Computed values

- BiMg2SbO6 (R3): r2SCAN first-order pressure coefficient of the electronic gap -5.5 meV/GPa, calculated ∂E$_g$/∂(ln V) 0.73 eV, calculated volume deformation potential of the minimum direct band gap 0.98 eV, bulk modulus B 133 GPa
- cubic SrIn$_2$O$_4$ (#227): r2SCAN first-order pressure coefficient of the electronic gap 36.6 meV/GPa, calculated ∂E$_g$/∂(ln V) -4.72 eV, calculated volume deformation potential of the minimum direct band gap -5.14 eV, bulk modulus B 129 GPa
- cubic CaLu$_2$O$_4$ (#227): r2SCAN first-order pressure coefficient of the electronic gap 28.0 meV/GPa, calculated ∂E$_g$/∂(ln V) -3.65 eV, calculated volume deformation potential of the minimum direct band gap -3.42 eV, bulk modulus B 130 GPa
- hexagonal Li$_3$Sr$_2$C$_6$O$_6$N$_6$F (#176): r2SCAN first-order pressure coefficient of the electronic gap -34.3 meV/GPa, calculated ∂E$_g$/∂(ln V) 2.36 eV, calculated volume deformation potential of the minimum direct band gap 2.36 eV, bulk modulus B 68.9 GPa
- tetragonal BaSr$_2$In$_2$O$_6$ (#139): r2SCAN first-order pressure coefficient of the electronic gap 14.0 meV/GPa, calculated ∂E$_g$/∂(ln V) -1.47 eV, calculated volume deformation potential of the minimum direct band gap -2.95 eV, bulk modulus B 105 GPa
- monoclinic C$_{14}$H$_{18}$Cl$_4$MoN$_2$ (#12): r²SCAN+rVV10 first-order pressure coefficient of the electronic gap -66.9 meV/GPa, calculated ∂E$_g$/∂(ln V) 0.86 eV, calculated volume deformation potential of the minimum direct band gap 0.67 eV, d ln M/d ln V 0.01, bulk modulus B 12.9 GPa
- orthorhombic ZnBeTe$_2$ (#26): r²SCAN+rVV10 first-order pressure coefficient of the electronic gap -32.3 meV/GPa, calculated ∂E$_g$/∂(ln V) 1.81 eV, bulk modulus B 56.0 GPa
- rhombohedral perovskite PrAlO$_3$: r2SCAN (remark: 4f levels left out) first-order pressure coefficient of the electronic gap -6.9 meV/GPa, calculated ∂E$_g$/∂(ln V) 1.43 eV, calculated volume deformation potential of the minimum direct band gap 1.75 eV, bulk modulus B 206 GPa
- ZnAu2F8 (C2/m): r²SCAN+rVV10 first-order pressure coefficient of the electronic gap -55.8 meV/GPa, calculated ∂E$_g$/∂(ln V) 2.25 eV, calculated volume deformation potential of the minimum direct band gap 2.29 eV, bulk modulus B 40.3 GPa
- trigonal Al$_2$O$_3$ (#163): r2SCAN first-order pressure coefficient of the electronic gap 52.7 meV/GPa, calculated ∂E$_g$/∂(ln V) -10.9 eV, calculated volume deformation potential of the minimum direct band gap -10.9 eV, bulk modulus B 206 GPa [measured: Al2O3 (phase not stated): bulk modulus = 253 GPa]
- AuAsO4 (C2/c): r2SCAN first-order pressure coefficient of the electronic gap 51.0 meV/GPa, calculated ∂E$_g$/∂(ln V) -1.08 eV, calculated volume deformation potential of the minimum direct band gap -1.37 eV, bulk modulus B 21.1 GPa
- monoclinic Cr$_3$O$_8$ (#12): r²SCAN+U+rVV10 first-order pressure coefficient of the electronic gap -14.3 meV/GPa, calculated ∂E$_g$/∂(ln V) 0.37 eV, calculated volume deformation potential of the minimum direct band gap 0.24 eV, d ln M/d ln V 0.02, bulk modulus B 25.7 GPa
- triclinic SrAg$_2$SnSe$_3$S (#1): r²SCAN+rVV10 first-order pressure coefficient of the electronic gap -52.9 meV/GPa, calculated ∂E$_g$/∂(ln V) 2.00 eV, calculated volume deformation potential of the minimum direct band gap 1.71 eV, bulk modulus B 37.9 GPa
- monoclinic CaBi$_2$O$_4$ (#15): r2SCAN first-order pressure coefficient of the electronic gap -73.3 meV/GPa, calculated ∂E$_g$/∂(ln V) 2.20 eV, calculated volume deformation potential of the minimum direct band gap 2.24 eV, bulk modulus B 30.0 GPa
- triclinic Ca$_2$As$_2$O$_7$ (#2): r2SCAN first-order pressure coefficient of the electronic gap 42.1 meV/GPa, calculated ∂E$_g$/∂(ln V) -3.66 eV, calculated volume deformation potential of the minimum direct band gap -4.27 eV, bulk modulus B 87.0 GPa
- hexacelsian (BaAl$_2$Si$_2$O$_8$) (#147): r2SCAN first-order pressure coefficient of the electronic gap 36.3 meV/GPa, calculated ∂E$_g$/∂(ln V) -3.15 eV, calculated volume deformation potential of the minimum direct band gap -3.19 eV, bulk modulus B 86.7 GPa
- monoclinic BaCu$_2$(TeO$_3$)$_2$Cl$_2$ (#4): r2SCAN first-order pressure coefficient of the electronic gap -41.3 meV/GPa, calculated ∂E$_g$/∂(ln V) 1.79 eV, calculated volume deformation potential of the minimum direct band gap 1.97 eV, d ln M/d ln V 0.12, bulk modulus B 43.3 GPa
- rhombohedral CaC$_2$S$_2$O$_6$F$_6$ (#148): r²SCAN+rVV10 first-order pressure coefficient of the electronic gap 290 meV/GPa, calculated ∂E$_g$/∂(ln V) -2.02 eV, calculated volume deformation potential of the minimum direct band gap -4.03 eV, bulk modulus B 7.0 GPa
- hexagonal Li$_2$Ca$_2$Si$_2$O$_7$ (#178): r2SCAN first-order pressure coefficient of the electronic gap 60.6 meV/GPa, calculated ∂E$_g$/∂(ln V) -5.42 eV, calculated volume deformation potential of the minimum direct band gap -5.49 eV, bulk modulus B 89.5 GPa
- rhombohedral CuSiAsS (#160): r2SCAN first-order pressure coefficient of the electronic gap -0.2 meV/GPa, calculated ∂E$_g$/∂(ln V) 0.02 eV, calculated volume deformation potential of the minimum direct band gap -5.95 eV, bulk modulus B 84.5 GPa
- ThI2Cl2 (C2/m): r²SCAN+rVV10 first-order pressure coefficient of the electronic gap -63.5 meV/GPa, calculated ∂E$_g$/∂(ln V) 0.86 eV, calculated volume deformation potential of the minimum direct band gap -0.17 eV, bulk modulus B 13.6 GPa
- tetragonal Ba$_4$Zr$_3$TiO$_{12}$ (#107): r2SCAN first-order pressure coefficient of the electronic gap 14.4 meV/GPa, calculated ∂E$_g$/∂(ln V) -2.23 eV, bulk modulus B 154 GPa
- C9H15N5O3 (P-1): r²SCAN+rVV10 first-order pressure coefficient of the electronic gap -27.9 meV/GPa, calculated ∂E$_g$/∂(ln V) 0.45 eV, calculated volume deformation potential of the minimum direct band gap 0.47 eV, bulk modulus B 16.3 GPa
- InSnO2F (P4mm): r²SCAN+rVV10 first-order pressure coefficient of the electronic gap 23.0 meV/GPa, calculated ∂E$_g$/∂(ln V) -1.40 eV, calculated volume deformation potential of the minimum direct band gap 1.11 eV, bulk modulus B 61.0 GPa
- rhombohedral Ag$_3$Bi$_3$GeS$_8$ (#166): r2SCAN first-order pressure coefficient of the electronic gap -74.3 meV/GPa, calculated ∂E$_g$/∂(ln V) 4.47 eV, calculated volume deformation potential of the minimum direct band gap 2.92 eV, bulk modulus B 60.2 GPa
- cubic Sr$_2$TaWO$_6$ (#225): r²SCAN+U first-order pressure coefficient of the electronic gap -32.0 meV/GPa, calculated ∂E$_g$/∂(ln V) 5.74 eV, calculated volume deformation potential of the minimum direct band gap 4.48 eV, d ln M/d ln V 0.43, bulk modulus B 179 GPa
- SrNi(CO3)2 (R-3): r²SCAN+U first-order pressure coefficient of the electronic gap 23.7 meV/GPa, calculated ∂E$_g$/∂(ln V) -2.20 eV, calculated volume deformation potential of the minimum direct band gap -2.26 eV, d ln M/d ln V 0.00, bulk modulus B 93.2 GPa
- NaAg4F5 (I4/m): r2SCAN first-order pressure coefficient of the electronic gap -15.5 meV/GPa, calculated ∂E$_g$/∂(ln V) 0.99 eV, calculated volume deformation potential of the minimum direct band gap 1.77 eV, bulk modulus B 63.5 GPa
- cubic Rb$_2$ZnF$_6$ (#225): r2SCAN first-order pressure coefficient of the electronic gap -19.2 meV/GPa, calculated ∂E$_g$/∂(ln V) 0.40 eV, calculated volume deformation potential of the minimum direct band gap 0.19 eV, d ln M/d ln V 0.07, bulk modulus B 20.8 GPa
- orthorhombic BaLaCuTiO$_6$ (#51): r2SCAN first-order pressure coefficient of the electronic gap 6.2 meV/GPa, calculated ∂E$_g$/∂(ln V) -1.13 eV, calculated volume deformation potential of the minimum direct band gap -1.10 eV, d ln M/d ln V 0.04, bulk modulus B 183 GPa
- BaAg2ZnF8 (P-1): r2SCAN first-order pressure coefficient of the electronic gap 5.6 meV/GPa, calculated ∂E$_g$/∂(ln V) -0.25 eV, calculated volume deformation potential of the minimum direct band gap -0.41 eV, d ln M/d ln V 0.00, bulk modulus B 44.6 GPa
- rhombohedral Rb$_3$(B$_{12}$H$_{12}$)Br (#166): r2SCAN first-order pressure coefficient of the electronic gap 136 meV/GPa, calculated ∂E$_g$/∂(ln V) -2.30 eV, calculated volume deformation potential of the minimum direct band gap -2.62 eV, bulk modulus B 16.8 GPa